Calculations on the gas-phase ion-pair formation e⁻ + Hdmae → (CH3)2NCH2CH2⁺ (rearranged) + OH⁻ + e⁻ (parent molecule: 2-dimethylaminoethanol) with ωB97M-V//ωB97X-D3(BJ) (remark: not checked against measurements) yield a thermochemical threshold energy at 0 K of 7.02 eV.